DFT results

Within optB86b-vdW, a parallel bilayer of boron phosphide sliding from Ab Bc to Ab Ca stacking (sites lettered from the bottom, anions in capitals) (remark: the same calculation in r2SCAN+rVV10 missed its lab check) is found to have a shear domain wall width (Frenkel-Kontorova model) of 4.88 nm.

a parallel-stacked WSi2N4 bilayer on the sliding path from AbBcBbA BcCaCcB to AbBcBbA CaAbAaC stacking (under a vertical pressure of 1 GPa, sites lettered from the bottom, anions in capitals) was studied in r2SCAN+rVV10 (remark: this method missed its lab check), where its shear domain wall width (Frenkel-Kontorova model) equals 6.49 nm.